Relaxed structures from a DFT study of N on Si's site at the C core of the 90° Shockley partial in SiC (F-43m)

They can include metastable forms and reference structures, such as a clean host or a free molecule. Learned potentials proposed many of the starting structures, and made any amorphous part.

The defect in the dipole's cell (C288NSi287, charge +1), relaxed in r2SCAN:
576
Lattice="15.0888 -15.1411 0.0158 16.9147 15.1411 -0.0209 0 0 12.3218" pbc="T T T"
C 15.709 -12.925 0.027
Si 17.462 -12.286 0.023
C 12.057 -10.415 0.022
C 17.395 -10.4 0.014
Si 13.842 -9.776 0.019
C 8.451 -7.909 0.034
C 13.825 -7.884 0.013
Si 10.244 -7.251 0.015
Si 15.61 -7.254 0.009
C 15.644 -5.364 0.005
Si 22.683 -4.807 0.008
Si 6.601 -4.701 0.02
Si 12.09 -4.718 0.005
C 22.717 -2.929 0
C 27.825 -2.907 -0.001
C 6.523 -2.809 0.015
C 12.195 -2.826 0.002
Si 2.865 -2.195 0.026
Si 14.034 -2.197 0
C 14.296 -0.313 0
C 29.315 -0.33 0.001
Si 0.784 0.325 0.035
Si 6.05 0.358 0.027
C 27.276 2.148 0.015
Si 29.049 2.839 0.007
Si 12.825 2.9 -0.004
C 18.154 4.736 -0.004
C 23.558 4.665 0.033
C 12.867 4.768 0
Si 25.364 5.294 0.026
Si 14.628 5.382 -0.003
Si 19.951 5.355 0.002
C 9.338 7.238 -0.01
C 14.632 7.263 0
C 19.966 7.253 0.003
Si 11.1 7.849 0.009
Si 16.395 7.896 0
Si 21.756 7.884 0.011
C 11.073 9.713 0.033
C 16.352 9.79 0.003
C 21.729 9.786 0.003
Si 12.814 10.36 -0.004
Si 18.12 10.415 0.002
C 18.015 12.307 0.004
Si 14.446 12.918 -0.006
Si 24.468 -2.371 0.128
C 2.593 -0.308 0.055
Si 10.915 0.5 0.138
Si 23.552 2.742 0.052
C 24.972 -0.555 0.471
C 26.392 -0.611 1.006
Si 8.815 0.503 1.169
C 20.032 -10.37 1.533
C 16.492 -7.885 1.549
C 21.773 -7.888 1.534
Si 18.262 -7.252 1.544
Si 23.542 -7.302 1.542
C 23.531 -5.457 1.546
C 18.289 -5.371 1.54
Si 20.062 -4.759 1.538
Si 9.368 -4.667 1.515
Si 14.771 -4.73 1.546
C 20.142 -2.874 1.529
C 14.879 -2.837 1.546
C 9.409 -2.738 1.454
Si 21.912 -2.285 1.536
Si 26.906 -2.321 1.537
Si 11.338 -2.153 1.528
Si 16.696 -2.204 1.534
C 22.164 -0.394 1.468
C 16.94 -0.317 1.52
Si 18.766 0.31 1.488
Si 30.099 0.351 1.549
C 3.263 2.228 1.544
C 13.649 2.222 1.537
C 18.965 2.199 1.52
C 8.451 2.317 1.468
Si 20.798 2.802 1.524
Si 4.986 2.902 1.523
Si 10.202 2.946 1.524
Si 15.426 2.853 1.535
C 15.495 4.742 1.536
C 20.85 4.707 1.539
C 10.221 4.796 1.535
Si 6.698 5.397 1.507
Si 11.989 5.383 1.539
Si 17.274 5.372 1.536
C 11.987 7.248 1.548
C 17.288 7.266 1.539
Si 13.744 7.878 1.54
Si 19.069 7.893 1.541
C 13.705 9.761 1.54
C 19.036 9.791 1.541
Si 15.448 10.412 1.545
Si 20.818 10.43 1.542
C 15.342 12.318 1.547
Si 17.09 12.942 1.544
C 13.06 -12.915 1.561
Si 14.828 -12.288 1.564
C 14.742 -10.405 1.559
Si 11.139 -9.825 1.569
Si 16.512 -9.769 1.554
C 11.132 -7.905 1.559
Si 12.931 -7.259 1.554
Si 7.548 -7.244 1.568
C 12.965 -5.358 1.551
C 7.551 -5.308 1.555
Si 25.276 -4.85 1.607
C 3.819 -2.814 1.565
Si 5.608 -2.147 1.577
C 5.331 -0.26 1.623
C 11.757 -0.301 1.589
Si 3.477 0.344 1.577
Si 13.501 0.329 1.555
C 24.403 2.058 1.647
Si 26.297 2.605 1.582
C 26.271 4.588 1.58
Si 22.657 5.321 1.567
C 22.67 7.244 1.553
C 16.826 14.833 1.566
C 25.225 -3.015 1.684
Si 23.911 0.2 1.826
C 9.092 -0.279 2.896
Si 8.602 -2.107 3.026
C 19.554 -0.336 3.047
Si 21.348 0.265 3.004
Si 7.582 2.946 3.017
C 7.582 4.801 3.042
C 15.721 -12.918 3.107
Si 17.474 -12.282 3.104
C 12.052 -10.446 3.109
C 17.4 -10.399 3.094
Si 13.845 -9.785 3.1
Si 19.156 -9.759 3.084
C 8.449 -7.906 3.103
C 13.823 -7.893 3.094
C 19.134 -7.887 3.083
Si 15.61 -7.256 3.089
Si 20.897 -7.275 3.076
Si 10.239 -7.24 3.092
C 15.645 -5.367 3.085
C 20.903 -5.417 3.078
C 10.257 -5.311 3.077
Si 22.667 -4.848 3.08
Si 12.081 -4.707 3.09
Si 17.431 -4.735 3.08
Si 6.653 -4.643 3.1
C 22.673 -3.02 3.074
C 27.825 -2.872 3.07
C 12.164 -2.808 3.097
C 17.534 -2.847 3.075
C 6.644 -2.674 3.099
Si 2.863 -2.196 3.099
Si 14.024 -2.19 3.088
Si 19.324 -2.225 3.068
Si 29.512 -2.189 3.098
C 2.614 -0.305 3.1
C 14.298 -0.306 3.108
C 29.154 -0.208 3.138
Si 0.817 0.334 3.091
Si 10.866 0.346 3.091
Si 16.105 0.326 3.079
C 11.017 2.237 3.058
C 16.287 2.215 3.071
C 21.669 2.152 3.084
C 5.825 2.35 3.074
Si 18.088 2.843 3.065
Si 29.093 2.805 3.098
Si 12.791 2.857 3.072
C 12.847 4.739 3.078
C 18.16 4.739 3.073
C 23.555 4.665 3.124
Si 25.362 5.3 3.096
Si 9.345 5.399 3.07
Si 14.618 5.368 3.076
Si 19.957 5.359 3.078
C 9.339 7.254 3.075
C 14.626 7.253 3.078
C 19.976 7.265 3.08
Si 11.106 7.85 3.093
Si 16.393 7.889 3.078
Si 21.772 7.902 3.087
C 11.087 9.709 3.113
C 16.352 9.783 3.077
C 21.761 9.826 3.081
Si 12.818 10.369 3.077
Si 18.12 10.411 3.078
C 18.016 12.303 3.075
Si 24.354 -2.355 3.235
Si 6.014 0.499 3.223
C 27.372 1.938 3.169
Si 23.541 2.745 3.169
N 27.698 0.407 3.397
C 23.885 -0.516 3.678
Si 8.108 0.508 4.255
C 22.331 -0.5 4.384
C 26.901 -0.25 4.445
C 14.747 -10.4 4.643
C 20.035 -10.362 4.633
Si 11.161 -9.785 4.645
Si 16.516 -9.766 4.635
C 11.144 -7.881 4.632
C 16.494 -7.883 4.63
C 21.783 -7.876 4.617
Si 18.264 -7.251 4.623
Si 23.552 -7.278 4.63
Si 7.547 -7.242 4.641
Si 12.939 -7.248 4.632
C 12.972 -5.354 4.625
C 18.29 -5.373 4.621
C 23.554 -5.416 4.632
C 7.55 -5.31 4.638
Si 20.063 -4.765 4.616
Si 9.365 -4.668 4.628
Si 14.776 -4.728 4.624
C 20.14 -2.889 4.61
C 3.803 -2.832 4.632
C 14.885 -2.84 4.621
C 9.402 -2.739 4.623
Si 21.912 -2.327 4.596
Si 16.697 -2.202 4.615
Si 26.993 -2.236 4.596
Si 5.575 -2.148 4.636
C 16.941 -0.316 4.613
Si 13.437 0.341 4.644
Si 18.742 0.317 4.591
C 3.259 2.231 4.633
C 13.637 2.224 4.616
C 18.953 2.207 4.607
C 8.44 2.319 4.552
Si 20.778 2.82 4.609
Si 4.985 2.91 4.627
Si 10.196 2.901 4.597
Si 15.423 2.85 4.611
C 15.493 4.74 4.615
C 20.843 4.719 4.621
C 26.302 4.68 4.625
C 10.218 4.769 4.605
Si 22.65 5.335 4.645
Si 6.704 5.402 4.593
Si 11.984 5.374 4.62
Si 17.274 5.369 4.614
C 11.986 7.243 4.629
C 17.287 7.262 4.617
C 22.667 7.252 4.631
Si 13.744 7.876 4.618
Si 19.068 7.888 4.62
C 13.709 9.76 4.614
C 19.033 9.784 4.617
Si 15.456 10.409 4.613
Si 20.814 10.421 4.619
C 15.355 12.313 4.606
Si 17.108 12.937 4.613
C 16.894 14.832 4.608
C 13.08 -12.916 4.671
Si 14.842 -12.282 4.655
Si 25.311 -4.808 4.667
C 25.303 -2.934 4.71
Si 11.295 -2.155 4.652
C 5.161 -0.285 4.69
C 11.576 -0.27 4.694
Si 3.42 0.337 4.658
Si 30.195 0.353 4.657
C 24.573 2.147 4.725
Si 26.365 2.777 4.68
Si 25.04 0.297 4.87
C 7.825 -0.287 5.966
Si 21.515 0.262 6.025
C 27.849 -2.892 6.148
Si 19.337 -2.219 6.141
Si 8.319 -2.141 6.098
C 19.636 -0.335 6.087
Si 16.093 0.326 6.145
Si 27.615 0.3 6.137
C 21.696 2.159 6.124
Si 18.081 2.846 6.147
Si 7.591 2.933 6.104
C 7.582 4.79 6.127
Si 9.347 5.388 6.144
C 15.725 -12.921 6.194
Si 17.473 -12.28 6.187
C 12.066 -10.404 6.19
C 17.402 -10.394 6.176
Si 13.85 -9.767 6.184
Si 19.156 -9.74 6.167
C 8.449 -7.893 6.181
C 13.829 -7.878 6.175
C 19.142 -7.867 6.163
Si 20.911 -7.253 6.158
Si 10.245 -7.242 6.172
Si 15.614 -7.249 6.171
C 15.647 -5.36 6.166
C 20.932 -5.379 6.158
C 10.273 -5.332 6.156
Si 22.704 -4.785 6.171
Si 6.601 -4.699 6.178
Si 12.091 -4.715 6.165
Si 17.434 -4.731 6.16
C 22.763 -2.898 6.164
C 6.523 -2.808 6.174
C 12.194 -2.824 6.162
C 17.539 -2.842 6.155
Si 2.874 -2.196 6.182
Si 14.033 -2.196 6.161
C 2.618 -0.308 6.207
C 14.295 -0.312 6.16
C 29.382 -0.323 6.171
Si 0.824 0.329 6.193
Si 6.051 0.359 6.186
C 16.28 2.215 6.152
C 27.295 2.168 6.206
C 5.877 2.255 6.151
C 11.073 2.347 6.152
Si 23.547 2.757 6.215
Si 12.825 2.901 6.157
Si 29.07 2.854 6.187
C 18.154 4.738 6.156
C 23.555 4.678 6.186
C 12.868 4.769 6.16
Si 25.357 5.321 6.173
Si 14.629 5.383 6.157
Si 19.95 5.356 6.161
C 9.343 7.246 6.15
C 14.634 7.265 6.158
C 19.966 7.255 6.163
Si 11.104 7.859 6.17
Si 16.398 7.895 6.157
Si 21.756 7.886 6.169
C 11.082 9.728 6.193
C 16.357 9.786 6.155
C 21.73 9.787 6.162
Si 12.826 10.368 6.154
Si 18.125 10.412 6.158
C 18.025 12.303 6.156
Si 14.478 12.918 6.162
Si 24.531 -2.312 6.297
Si 10.915 0.501 6.298
C 25.09 -0.487 6.681
Si 8.815 0.504 7.33
C 26.602 -0.494 7.448
C 9.409 -2.736 7.614
C 22.175 -0.382 7.616
Si 18.762 0.314 7.647
C 8.451 2.318 7.629
C 13.067 -12.927 7.735
Si 14.829 -12.286 7.732
C 14.746 -10.401 7.722
C 20.035 -10.368 7.695
Si 11.138 -9.795 7.728
Si 16.515 -9.767 7.716
C 11.133 -7.884 7.717
C 16.495 -7.882 7.71
C 21.778 -7.882 7.695
Si 23.548 -7.294 7.704
Si 7.547 -7.236 7.726
Si 12.934 -7.249 7.716
Si 18.266 -7.249 7.704
C 12.967 -5.351 7.712
C 18.294 -5.367 7.7
C 23.543 -5.445 7.707
C 7.551 -5.303 7.714
Si 20.068 -4.753 7.697
Si 9.368 -4.663 7.675
Si 14.773 -4.726 7.707
C 20.151 -2.868 7.686
C 3.821 -2.814 7.727
C 14.879 -2.834 7.706
Si 21.925 -2.274 7.692
Si 26.965 -2.326 7.701
Si 11.338 -2.152 7.689
Si 16.696 -2.201 7.693
Si 5.609 -2.148 7.738
C 11.757 -0.3 7.75
C 16.938 -0.315 7.679
Si 3.484 0.343 7.741
Si 13.501 0.33 7.716
Si 30.194 0.324 7.716
C 3.267 2.228 7.709
C 13.649 2.222 7.697
C 18.963 2.203 7.68
Si 26.272 2.739 7.733
Si 20.796 2.806 7.684
Si 4.989 2.903 7.686
Si 10.202 2.947 7.684
Si 15.426 2.854 7.695
C 15.495 4.743 7.697
C 20.849 4.711 7.699
C 26.25 4.668 7.711
C 10.221 4.796 7.695
Si 22.656 5.329 7.726
Si 6.701 5.401 7.668
Si 11.99 5.384 7.699
Si 17.274 5.373 7.697
C 11.988 7.249 7.708
C 22.669 7.25 7.712
C 17.288 7.266 7.699
Si 13.745 7.88 7.7
Si 19.07 7.893 7.702
C 13.71 9.761 7.699
C 19.037 9.79 7.702
Si 15.46 10.4 7.699
Si 20.819 10.429 7.703
C 15.37 12.288 7.696
Si 17.111 12.934 7.7
C 16.895 14.826 7.703
Si 25.288 -4.833 7.77
C 25.262 -2.984 7.846
C 5.336 -0.26 7.784
C 24.392 2.106 7.8
Si 23.926 0.232 7.964
C 9.091 -0.279 9.058
Si 27.408 0.275 9.108
Si 19.154 -9.761 9.245
C 19.133 -7.889 9.243
Si 15.611 -7.253 9.249
Si 20.896 -7.277 9.237
C 15.646 -5.365 9.245
C 20.901 -5.419 9.237
C 10.258 -5.304 9.238
Si 22.665 -4.852 9.239
Si 17.431 -4.734 9.239
C 22.672 -3.026 9.227
C 17.534 -2.846 9.233
Si 14.024 -2.189 9.249
Si 19.323 -2.223 9.224
Si 8.601 -2.107 9.188
C 19.55 -0.334 9.202
C 29.279 -0.33 9.195
Si 16.105 0.327 9.24
Si 21.344 0.266 9.153
C 11.017 2.237 9.219
C 16.288 2.216 9.233
C 21.662 2.155 9.244
C 27.251 2.169 9.236
C 5.825 2.348 9.237
Si 18.088 2.844 9.227
Si 29.039 2.829 9.241
Si 7.581 2.944 9.178
Si 12.791 2.856 9.233
C 12.847 4.739 9.238
C 18.16 4.74 9.235
C 7.582 4.799 9.203
Si 9.344 5.397 9.231
Si 14.617 5.367 9.237
Si 19.958 5.359 9.241
C 9.338 7.251 9.236
C 14.626 7.252 9.239
C 19.977 7.266 9.243
Si 16.393 7.888 9.24
C 16.354 9.777 9.241
C 21.761 9.826 9.244
Si 12.821 10.362 9.245
Si 18.12 10.409 9.242
C 18.02 12.299 9.241
Si 14.459 12.921 9.227
C 15.72 -12.924 9.27
Si 17.472 -12.285 9.267
C 12.056 -10.418 9.263
C 17.399 -10.402 9.256
Si 13.841 -9.777 9.259
C 8.446 -7.889 9.266
C 13.826 -7.885 9.253
Si 10.239 -7.23 9.254
Si 12.082 -4.703 9.251
Si 6.653 -4.644 9.263
C 27.841 -2.897 9.251
C 12.165 -2.805 9.258
C 6.644 -2.675 9.262
Si 2.864 -2.199 9.263
C 2.62 -0.307 9.266
C 14.298 -0.305 9.269
Si 0.824 0.326 9.259
Si 10.865 0.346 9.252
Si 23.531 2.756 9.33
C 23.55 4.678 9.287
Si 25.354 5.328 9.258
Si 11.105 7.848 9.253
Si 21.773 7.903 9.25
C 11.087 9.703 9.274
Si 24.35 -2.353 9.395
Si 6.01 0.497 9.389
C 23.843 -0.522 9.81
Si 8.106 0.506 10.418
C 22.31 -0.512 10.531
Si 21.897 -2.339 10.746
C 26.712 -0.372 10.657
C 8.44 2.316 10.713
C 13.039 -12.935 10.804
Si 14.813 -12.297 10.805
C 14.737 -10.409 10.8
C 20.031 -10.367 10.795
Si 11.153 -9.779 10.802
Si 16.508 -9.773 10.795
C 11.142 -7.876 10.793
C 16.489 -7.888 10.79
C 21.776 -7.885 10.778
Si 18.259 -7.256 10.783
Si 23.544 -7.29 10.791
Si 7.548 -7.245 10.81
Si 12.938 -7.247 10.792
C 12.972 -5.353 10.786
C 18.284 -5.377 10.78
C 23.538 -5.435 10.793
C 7.551 -5.312 10.804
Si 20.055 -4.771 10.774
Si 25.293 -4.833 10.827
Si 9.365 -4.668 10.792
Si 14.775 -4.729 10.785
C 20.128 -2.896 10.766
C 3.8 -2.832 10.798
C 14.885 -2.84 10.782
C 9.402 -2.739 10.786
Si 26.943 -2.267 10.776
Si 11.296 -2.155 10.814
Si 16.698 -2.203 10.775
Si 5.572 -2.149 10.801
C 16.942 -0.317 10.774
Si 3.411 0.334 10.827
Si 13.438 0.341 10.805
Si 18.744 0.315 10.751
Si 30.14 0.315 10.762
C 3.255 2.227 10.796
C 13.638 2.224 10.778
C 18.953 2.206 10.77
Si 20.779 2.817 10.772
Si 26.336 2.804 10.804
Si 4.982 2.906 10.789
Si 10.196 2.899 10.758
Si 15.424 2.85 10.772
C 15.493 4.74 10.777
C 20.844 4.718 10.785
C 26.285 4.702 10.794
C 10.216 4.766 10.766
Si 22.652 5.334 10.811
Si 6.7 5.396 10.754
Si 11.983 5.371 10.781
Si 17.273 5.37 10.777
C 11.984 7.238 10.79
C 17.286 7.263 10.781
C 22.667 7.251 10.797
Si 13.743 7.871 10.781
Si 19.067 7.889 10.783
C 13.708 9.749 10.782
C 19.031 9.784 10.782
Si 15.453 10.403 10.78
Si 20.812 10.42 10.784
C 15.355 12.296 10.777
Si 17.1 12.935 10.779
C 16.873 14.828 10.771
C 25.264 -2.98 10.873
C 5.155 -0.286 10.858
C 11.577 -0.27 10.855
C 24.555 2.135 10.88
Si 24.952 0.252 11.029
C 7.824 -0.289 12.129
C 19.637 -0.341 12.249
Si 21.514 0.253 12.187
Si 27.534 0.278 12.201
Si 19.149 -9.746 12.327
C 19.134 -7.874 12.324
Si 20.902 -7.263 12.318
C 20.915 -5.393 12.319
C 10.272 -5.337 12.32
Si 17.431 -4.735 12.321
C 17.537 -2.845 12.316
Si 19.334 -2.224 12.301
Si 8.319 -2.142 12.261
Si 16.095 0.325 12.307
C 16.28 2.214 12.314
C 21.698 2.15 12.289
C 5.876 2.253 12.313
C 11.073 2.346 12.313
Si 18.081 2.844 12.309
Si 7.59 2.931 12.266
C 7.58 4.786 12.288
Si 9.345 5.383 12.305
